Calculated properties

When the protonolysis reaction SiH(CH3)3(g) + PH3(g) → CH3SiH(CH3)PH2(g) + CH4(g) is calculated with ωB97X-D3(BJ), the Si-P distance (new bond in the first product) is 2.25 Å, the Si-P Mayer bond order (new bond in the first product) is 1.04, the Hirshfeld charge on the Si in the first product is 0.30 e, the H-C distance (new bond in the second product) is 1.10 Å and the H-C Mayer bond order (new bond in the second product) is 1.00.